Computed values

With r2SCAN, we obtain for trigonal SnGeO3 [P-31m, no. 162] (remark: doubtful) a harmonic mean of the directional hole effective masses of 3.456 m0.

With PBEsol, we obtain for rhombohedral Zn6MgS6Se [R3m, no. 160] ((0001) in-plane biaxial strain of -1%) a harmonic mean of the directional hole effective masses of 0.412 m0, a strain energy E_s of 2.031 meV atom⁻¹ and a half-trace of the in-plane stress tensor (compression negative) of -1.481 GPa.